Computed values

Task: estimate the HSE06-D3(BJ)//r2SCAN+rVV10 result for ethanol adsorbed on a-TiO2 (4.1 OH/nm²) (1.46 nm² cell) (remark: not checked against measurements; one patch of a glass that a learned potential made).
Answer: molecular ΔE_ads (negative for binding) -1.18 eV

Task: estimate the HSE06 on r2SCAN geometries result for a Ga atom (bonded to 4 O; 3.29 Å from the defect) at an O vacancy holding one H (charge +1; as H on metal; the missing O was bonded to 3 In and 1 Zn; nearest metals In at 2.1 Å, In at 2.3 Å, Zn at 2.3 Å, In at 2.4 Å and Zn at 3.2 Å) in amorphous phase of In-Ga-Zn-O with 4:2:3 cation stoichiometry (remark: such values missed their lab check; a learned potential made the glass).
Answer: ⁷¹Ga NMR quadrupolar coupling parameter C_Q 17.0 MHz

Q: What does HSE06 (partly with r2SCAN force constants) + T-matrix and Boltzmann transport give for H on N's site in β-Si3N4 in P63/m (2c (on the threefold axis) N site, neutral, H relaxed off the site, 1e20 defects/cm³) (remark: the same calculation in r2SCAN missed its lab check; this method makes the pure crystal's conductivity far too high; rough, as an atom is too loosely held to be harmonic)?
A: The average phonon-defect scattering rate at 2 THz is 4.7 ns⁻¹, the average phonon-defect scattering rate at 3 THz is 29 ns⁻¹, the average phonon-defect scattering rate at 4 THz is 89 ns⁻¹, the average phonon-defect scattering rate at 6 THz is 160 ns⁻¹, the average phonon-defect scattering rate at 8 THz is 130 ns⁻¹ and the average phonon-defect scattering rate at 12 THz is 110 ns⁻¹.

Q: What does PBE0-D3(BJ)//ωB97X-D3(BJ) give for the gas-phase ion-pair process e⁻ + SiH3(NCO) → SiH3⁺ + NCO⁻ + e⁻ (remark: not checked against measurements)?
A: The 0 K thermochemical threshold energy is 9.66 eV.

Task: estimate the optB88-vdW on rev-vdW-DF2 geometries result for an ordered monolayer of the carboxylic acid C7H5F9O2 (R-COOH → RCOO* + ½ H2, R = 1H,1H,2H,2H-perfluorohexyl) on bare Cu(111) (remark: not checked against measurements; a small difference, which magnifies errors).
Answer: incremental reaction energy per added molecule (2.60 → 3.04 nm⁻², negative if exothermic) -2.3 eV and incremental reaction energy per added molecule (3.04 → 3.64 nm⁻², negative if exothermic) -1.4 eV

Task: estimate the ωB97M-V//ωB97X-D3(BJ) result for gaseous TaCl5(AsH3) (name: (arsine)pentachlorotantalum) (remark: not checked against measurements).
Answer: vertical ionization energy 10.42 eV, electron affinity (vertical) 2.26 eV, electron affinity E(optimized neutral) − E(optimized anion) 2.59 eV and vertical electron detachment energy of the anion 2.92 eV

Q: What does optB88-vdW//rev-vdW-DF2 give for SiH3SiH2 adsorbed on Si-terminated C54-TiSi2(111) precovered with 8.8 Si per nm² (1.36 nm² cell) (remark: the same calculation in rev-vdW-DF2 missed its lab check on clean surfaces)?
A: The reaction energy of formation from gaseous SiH4 and gaseous H2 is -0.67 eV and the ΔE_ads relative to the clean surface (positive = weaker adsorption) is -0.19 eV.

Q: What does ωB97M-V//ωB97X-D3(BJ) give for dissociative ionization of gaseous AlCl2(OCH2CF3) by electron impact to give rearranged AlCl(OCH2CF3)⁺, neutral Cl and 2 outgoing electrons (remark: not checked against measurements)?
A: The 0 K thermochemical threshold energy is 11.72 eV.

Task: estimate the LC-ωPBE-D3(BJ)/SMD//B3LYP-D4 result for Si-O bond breaking by HF(aq) in SiO2 modeled as a Si(OSiH3)2(OH)-OH cluster (3 further explicit waters, etchant at 1 mol/L, associative path) (remark: this method missed its lab check).
Answer: Gibbs free energy change from the separated reactants to the product complex at 25 °C 6.7 kJ/mol

Task: estimate the a collision-limit estimate on PBE0-D3(BJ) result for the gas-phase reaction MoCl2(NH2)3 → MoCl2(NH2)2 + NH2 (remark: not checked against measurements).
Answer: log10 of the upper limit to the high-pressure-limit rate constant (s⁻¹) at 200 °C -9.0, log10 of the upper limit to the high-pressure-limit rate constant (s⁻¹) at 300 °C -4.0 and log10 of the upper limit to the high-pressure-limit rate constant (s⁻¹) at 400 °C -0.6

Q: What does ωB97M-V//ωB97X-D3(BJ) give for gaseous MnH(CO)4 (name: tetracarbonylhydridomanganese)?
A: The Mn 3d character of the orbital vacated on vertical ionization is 78 %, the O 2p character of the orbital vacated on vertical ionization is 12 %, the C 2p character of the orbital vacated on vertical ionization is 9 % and the hole-orbital RMS radius (vertical ionisation) is 1.4 Å.

Q: What does PBEsol on r2SCAN geometries give for Mg_i in amorphous MgSiO3 (Fermi level at mid-gap) (remark: not checked against measurements; a learned potential made the glass)?
A: The minimum-energy charge state q is 2 e.

Q: What does LAK with a full core hole on r2SCAN geometries give for an O atom (neighbours In at 2.07 Å (which has 4 O), In at 2.11 Å (5 O), In at 2.16 Å (6 O); 2.58 Å from the defect) at an O vacancy (charge 0; the missing O was bonded to 3 In; nearest metals In at 1.7 Å, In at 2.1 Å, In at 2.3 Å, In at 3.3 Å and In at 4.0 Å) in amorphous In2O3 (a-In2O3) (1 eV broadening, energy scale calibrated to ZnO's measured peak) (remark: such values missed their lab check; a learned potential made the glass; the structure isn't a minimum in HSE06; it may ionize in a larger cell)?
A: The leading-edge position of the O K-edge XAS at σ_abs = 0.25 Mb is 530.85 eV, the normalized first moment of the O K-edge XAS spectrum over 528–548 eV is 538.02 eV, the 1st peak energy in O K-XANES (of 2 peaks) is 532.6 eV and the energy of the 2nd of 2 maxima in the oxygen K-edge X-ray absorption spectrum is 537.8 eV.

Q: What does PBE0-D3(BJ)/SMD//B3LYP-D4 give for the aqueous cleavage of the B-O bond of BF2-OSi(OH)3 (a cluster model of borosilicate glass) by acid hydrolysis with H3O⁺ (3 further explicit waters, etchant at 1 mol/L, associative path) (remark: this method missed its lab check; probably too high, as the hydronium must stay beside the bond)?
A: The free energy of the pre-reaction complex with respect to the isolated reactants at 25 °C is 27.5 kJ/mol, the Gibbs free energy of the first transition state (B-O bond formation and H transfer) relative to the separated reactants at 25 °C is 27.0 kJ/mol, the Gibbs free energy of the first intermediate (adduct) relative to the separated reactants at 25 °C is 1.6 kJ/mol, the Gibbs free energy change from the separated reactants to the second intermediate, an adduct, at 25 °C is 10.7 kJ/mol and the Gibbs free energy change from the separated reactants to the product complex at 25 °C is 8.7 kJ/mol.

Task: estimate the DFT-HSE06 result for interstitial H in a stack of monoclinic HfO2(010) between TiN(001) electrodes (1.7 Å from the electrode's outer plane at interface 1, 9.4×10¹³ per cm²) (remark: one site in one model; includes another atom's leaving its site).
Answer: Bader electron transfer from the defect to the electrode -0.38 and QTAIM atomic charge of H -0.64 e

Task: estimate the scalar-relativistic PBE0 result for a free pair of neutral beryllium and tin atoms (lowest electronic state found, relative to the separate atoms) (remark: not checked against measurements).
Answer: interatomic potential at 1.5 Å 6.220 eV, interatomic potential at 1.6 Å 3.751 eV, interatomic potential at 1.8 Å 0.725 eV, interatomic potential at 2 Å -0.684 eV and interatomic potential at 2.2 Å -1.208 eV